Calculated properties

Task: estimate the MACE-MPA-0 (machine-learned potential) result for Sc3CoGa3Ge2 (P-62m).
Answer: volume 17.0 Å³ per atom